Task: estimate the DFT-r2SCAN result for the Σ11 (113)[1-10] symmetric tilt grain boundary in fcc Ir (pulled along its normal at 0 K with the lateral lattice held, 22-site bicrystal 2.7 Å across at its narrowest with boundaries 13 Å apart, 450 eV cutoff, strain counted from the clean bicrystal's length, tension positive) (remark: not fully relaxed; a rearranged structure's, as it has already given way in part).
Answer: normal stress (at 21.75% strain) 26.7 GPa, normal stress (at 22.5% strain) 24.4 GPa, normal stress (at 27% strain) 22.5 GPa and normal stress (at 30% strain) 22.3 GPa

Task: estimate the RPBE result for Zr substituting for Ni at the Σ5 (310)[001] symmetric tilt grain boundary in CsCl-type NiAl (one Zr atom per 0.52 nm² of boundary, pulled along its normal at 0 K with the lateral lattice held, 112-site bicrystal 5.7 Å across at its narrowest with boundaries 13 Å apart, strain counted from the clean bicrystal's length, tension positive).
Answer: normal stress (at 0% strain) -4.0 GPa, normal stress (at 3% strain) 2.0 GPa, normal stress (at 6% strain) 6.5 GPa, normal stress (at 9% strain) 10.3 GPa, normal stress (at 12% strain) 13.4 GPa and normal stress (at 15% strain) 15.4 GPa